{"formula": "NbCoIrZn", "sg": "F-43m", "case": "(111) face, top layer Co, then Nb", "xc": "r²SCAN", "electron work function [eV]": 4.4}
{"formula": "Cu2ZnGaTe4", "sg": "I-42m", "case": "(101) surface, ending in Te over Cu, Te and Ga", "xc": "r²SCAN+rVV10", "electron work function [eV]": 5.4}
{"formula": "ThCr2Si2-type LaCo2P2", "sg": "I4/mmm", "case": "(103) surface, ending in Co over P", "xc": "r²SCAN", "electron work function [eV]": 3.7}
{"formula": "Ca3Rh4Al12", "sg": "P63/mmc", "case": "(0001) face, top layer 3 Al, then Rh4Al2", "xc": "r²SCAN", "electron work function [eV]": 4.5}
{"formula": "Sr5Ta5O17", "sg": "Pnnm", "case": "(110) face, top layer O (out of SrO), then O, O, O, Ta2O2 and 2 Sr", "xc": "r²SCAN", "electron work function [eV]": 4.7}
{"formula": "CeCuSb2", "sg": "P4/nmm", "case": "(101) face, top layer Sb, then CuSb", "xc": "r²SCAN", "electron work function [eV]": 4.3}
{"formula": "Sr11Mg2Si10", "sg": "C2/m", "case": "(010) face, top layer Sr11Mg2Si10, then Sr11Mg2Si10", "xc": "r²SCAN", "electron work function [eV]": 3.2}
{"formula": "LaSi5", "sg": "C2/m", "case": "(001) surface, ending in La over Si", "xc": "r²SCAN", "electron work function [eV]": 3.0}